formula, functional, remark, ε∞, static dielectric constant ε0
"a-Ge-Se-Si-Te (27 at.% Se, 17 at.% Si and 10 at.% Te, balance Ge)", r2SCAN+rVV10, a learned potential made the glass, 13.5, 22.0